- LaCuZnP2 (P3m1): HSE06 calculated band gap 0.5 eV
- double perovskite barium magnesium tungstate: r²SCANh calculated band gap 4.2 eV
- Mg3Ga2Se6 (R3): r²SCAN+rVV10 calculated band gap 1.8 eV
- K3NdAs2S8 (C2/c): r²SCAN+rVV10 (remark: 4f levels left out) calculated band gap 2.0 eV
- Ba3InAs3 (Cmce): HSE06 calculated band gap 1.1 eV
- MgZnSe2 (P-4m2): r²SCAN+rVV10 calculated band gap 2.4 eV
- NdSc3Hf4O14 (R-3m): r²SCAN (remark: 4f levels left out) calculated band gap 3.1 eV
- CdAl4Sb4S (R3m): an optimally tuned hybrid with spin-orbit coupling calculated band gap 1.4 eV
- CuHg8Zn7O16 (P-1): r²SCANh calculated band gap 1.7 eV
- NaGdGa4 (P-6m2): r²SCAN calculated band gap 0.0 eV
- CuCd2AlS4 (Pmn2_1): HSE06+D3 calculated band gap 2.5 eV
- ditungsten trinitride (W2N3) (P6_3/mmc): r²SCAN+D4 calculated band gap 0.0 eV
- silver metagermanate (Ag2GeO3) (P2_12_12_1): HSE06 calculated band gap 1.5 eV [experiment: Ag2GeO3 (phase not stated): band gap = 1.8 eV]
- tungstenite (tungsten disulfide) (P6_3/mmc): r²SCAN+rVV10 calculated band gap 1.2 eV [experiment: band gap = 1.4 eV (bulk, indirect)]
- Ca2MgTeO6 (P2_1/c): HSE06 calculated band gap 5.3 eV
- Na2CO3 (P63/mmc): HSE06 calculated band gap 5.1 eV